First-principles data

With HSE06 ΔSCF on r2SCAN+rVV10 geometries, we obtain for a surface O atom (bonded to H and Si, and to Hf of the adsorbate; level with the adsorbate-free surface's top heavy atom) beside the adsorbed product of the step O-HfBr3* + H2O → O-HfBr2(OH)* + HBr (earlier: HfBr4 binds at O-H and loses Br as HBr) on silanol-terminated SiO2 (α-cristobalite, (101) face) with 4.9 single ≡Si–OH sites per nm² (at a coverage of 0.61/nm²) (remark: its lab check passed, but had no case like this; the product may have lower forms) a core-level O 1s binding energy (from the vacuum level of the adsorbate-free surface, calibrated to one measured line) of 539.18 eV and a core-level O 1s binding-energy shift (relative to the substrate's own line) of 1.23 eV.